DFT results

[GGA-PBEsol] TaV3Ge2C2 (P3m1): C33 = 301.2 GPa, C44 = 162.9 GPa, Hill-averaged Poisson ratio = 0.273, polycrystalline longitudinal sound velocity = 6.378 km/s, transverse wave speed cT in a polycrystalline solid = 3.565 km/s, elastic-constant Debye temperature TD = 513.8 K
[GGA-PBEsol] ordered Hf0.5Zr0.5C (P4/mmm): C33 = 524.9 GPa, C44 = 164.2 GPa, Hill-averaged Poisson ratio = 0.205, polycrystalline longitudinal sound velocity = 7.049 km/s, transverse wave speed cT in a polycrystalline solid = 4.293 km/s, elastic-constant Debye temperature TD = 608.7 K
[GGA-PBEsol] Cs2InScS4 (P-3m1): C33 = 99.27 GPa, C44 = 25.04 GPa, Hill-averaged Poisson ratio = 0.273, polycrystalline longitudinal sound velocity = 4.311 km/s, transverse wave speed cT in a polycrystalline solid = 2.410 km/s, elastic-constant Debye temperature TD = 271.4 K
[GGA-PBEsol] ordered Ta0.5Nb0.5Co2Al3 (I4/mmm): C33 = 251.9 GPa, C44 = 140.2 GPa, Hill-averaged Poisson ratio = 0.256, polycrystalline longitudinal sound velocity = 6.650 km/s, transverse wave speed cT in a polycrystalline solid = 3.807 km/s, elastic-constant Debye temperature TD = 536.7 K
[HSE06 hybrid DFT] ordered CaAuAs0.5Sb0.5 (P3m1): C33 = 56.41 GPa, C44 = 23.73 GPa, Hill-averaged Poisson ratio = 0.271, polycrystalline longitudinal sound velocity = 3.505 km/s, transverse wave speed cT in a polycrystalline solid = 1.966 km/s, elastic-constant Debye temperature TD = 225.8 K
[HSEsol] La3As2Sb (P-3m1): C33 = 107.7 GPa, C44 = 58.02 GPa, Hill-averaged Poisson ratio = 0.246, polycrystalline longitudinal sound velocity = 4.452 km/s, transverse wave speed cT in a polycrystalline solid = 2.583 km/s, elastic-constant Debye temperature TD = 273.4 K
[optPBE-vdW] GaIn2LaO6 (R-3): C33 = 180.6 GPa, C44 = 40.81 GPa, Hill-averaged Poisson ratio = 0.306, polycrystalline longitudinal sound velocity = 5.614 km/s, transverse wave speed cT in a polycrystalline solid = 2.969 km/s, elastic-constant Debye temperature TD = 402.3 K
[GGA-PBEsol] GaPt2SiZn4 (P-6m2): C33 = 264.6 GPa, C44 = 34.76 GPa, Hill-averaged Poisson ratio = 0.344, polycrystalline longitudinal sound velocity = 4.517 km/s, transverse wave speed cT in a polycrystalline solid = 2.200 km/s, elastic-constant Debye temperature TD = 297.5 K